DFT results

We ran revPBE on a nanosheet of ZrSnS2TeSe and found that its mixing enthalpy ΔH_mix with respect to ZrSnS2Se2 and ZrSnS2Te2 in the same 2D structure is 0.841 meV/atom.
When a nanosheet of Zr2Sn2S4TeSe3 is calculated with DFT (PBE) (remark: doubtful: it includes the strain energy of another functional's geometry), the mixing enthalpy ΔH_mix with respect to ZrSnS2Se2 and ZrSnS2Te2 in the same 2D structure is -0.032 meV/atom.